{"compound": "TiNbZrN3", "space_group": "P-3m1", "method": "GGA-PBEsol", "DOS within ~0.4 eV of EF [states/eV per atom]": 0.319, "GH [GPa]": 165.8, "Hill-averaged Young's modulus [GPa]": 418.9, "stiffness matrix element C11 [GPa]": 545.6, "stiffness matrix element C12 [GPa]": 171.3, "stiffness matrix element C13 [GPa]": 154.6}
{"compound": "TaGa", "space_group": "P21/m", "method": "r²SCAN", "DOS within ~0.4 eV of EF [states/eV per atom]": 0.245}
{"compound": "GaZn2Au6Hf3", "space_group": "Immm", "system": "keeping the Hf3Rh6Zn2Ga lattice", "method": "DFT-LDA", "DOS within ~0.4 eV of EF [states/eV per atom]": 0.276}
{"compound": "Ni4Sn5Ge3", "space_group": "P-43m", "system": "+2.4% uniaxial strain along [001]", "method": "optB86b-vdW", "remark": "doubtful", "DOS within ~0.4 eV of EF [states/eV per atom]": 0.414}
{"compound": "GaAlFe4Zr4", "space_group": "C2/m", "method": "GGA-PBEsol", "DOS within ~0.4 eV of EF [states/eV per atom]": 0.914, "GH [GPa]": 52.15, "Hill-averaged Young's modulus [GPa]": 141.0, "ω_max(Γ) of the simulation cell [cm^-1]": 350.1, "E_mix (ref. Zr2Fe2Al and Zr2Fe2Ga, both Immm) [meV/atom]": -0.356, "polycrystalline Poisson's ratio ν (Hill average)": 0.351}
{"compound": "rock-salt NbC", "space_group": "Fm-3m", "method": "AM05", "DOS within ~0.4 eV of EF [states/eV per atom]": 0.366}
{"compound": "ordered Mg0.75Zn1.25Ge", "space_group": "P-43m", "method": "GGA-PBEsol", "DOS within ~0.4 eV of EF [states/eV per atom]": 0.155, "ω_max(Γ) of the simulation cell [cm^-1]": 268.3}
{"compound": "AgPd8", "space_group": "I4/mmm", "method": "GGA-PBEsol", "DOS within ~0.4 eV of EF [states/eV per atom]": 1.620, "GH [GPa]": 56.88, "Hill-averaged Young's modulus [GPa]": 155.4, "stiffness matrix element C11 [GPa]": 288.9, "stiffness matrix element C12 [GPa]": 117.7, "stiffness matrix element C13 [GPa]": 172.0}
{"compound": "Mo9W2Nb", "space_group": "Immm", "method": "HSE", "DOS within ~0.4 eV of EF [states/eV per atom]": 0.430}
{"compound": "Zr2Ti2CN", "space_group": "Cmmm", "method": "DFT-LDA", "DOS within ~0.4 eV of EF [states/eV per atom]": 0.617}
{"compound": "Co2YGe2", "space_group": "Fmmm", "method": "HSE", "DOS within ~0.4 eV of EF [states/eV per atom]": 0.258}
{"compound": "Co2La2Ca", "space_group": "P2/m", "method": "DFT-LDA", "DOS within ~0.4 eV of EF [states/eV per atom]": 1.408}